First-principles data

Crystal  Symmetry  Theory  Result
trigonal RbCuPtCl6  P312  r2SCAN+rVV10  cohesive energy including spin-orbit coupling 3.06 eV/atom
rhombohedral Sr2Mg5Zn12  R-3m  DFT-r2SCAN  C11 102 GPa; C12 36.1 GPa; C13 20.9 GPa; C33 96.0 GPa; C44 30.1 GPa; C14 -5.0 GPa